Simulation summary

oxidative addition reaction RhCl(PF3) + HF → RhHClF(PF3) in the gas phase by CCSD(T)//ωB97X-D3(BJ) (remark: the same calculation in ωB97M-V missed its lab check on activation energies; its basis overbinds saddles with such heavy atoms, so the barrier is probably too low) → activation enthalpy at 298 K relative to the separated reactants on the triplet surface 132.9 kJ mol⁻¹